* beta-Si3N4, Ge-for-Si substitution neighboring an O-for-N substitution, charge 0, spin 1/2, on the N site with 3 Si at a mean 1.73 Å, about Cs symmetry, nucleus: N with 2 Si at 1.72 Å and 1 Ge at 1.86 Å, 1.86 Å from the atom with the most spin, mean of 2 alike: DD-PBE0 on HSE06 geometries (remark: this charge is never the stable one) isotropic part of the nitrogen-14 hyperfine tensor 13.7 MHz, ¹⁴N dipolar HFCC A_dip (A∥ = A_iso + 2A_dip) 4.38 MHz, quadrupolar coupling constant CQ for nitrogen-14 -2.47 MHz, N↑ − N↓ in the atom's Voronoi cell 0.080 electrons